DFT results

We ran r²SCAN on a neutral chromium-on-silicon antisite in niobium chromium silicide (Nb₂Cr₃Si) (#166) (supercell of 24 atoms) and found that its electronic density of states near the Fermi level (within about 0.4 eV) is 0.715 states/eV per atom.

When a substitutional cadmium impurity at the aluminum site in Pt₄Pd₃Al intermetallic (#12) (sublattice concentration 1/4) is calculated with r²SCAN+SOC, the electronic density of states near the Fermi level (within about 0.4 eV) is 0.955 states/eV per atom.

When YInBi2 (P4/mmm) is calculated with PET-OMat-S (machine-learned potential), the elastic stiffness c11 is 49.25 GPa, the elastic stiffness c12 is 37.46 GPa, the elastic stiffness c13 is 24.89 GPa, the elastic stiffness c33 is 70.66 GPa and the elastic stiffness c44 is -2.05 GPa.

We ran HISS on the dittmarite-type KH₂NiPO₅(1 0 0) surface (d_slab = 5.5 Å) and found that its maximum spin magnetic moment on a single atom is 1.733 μB.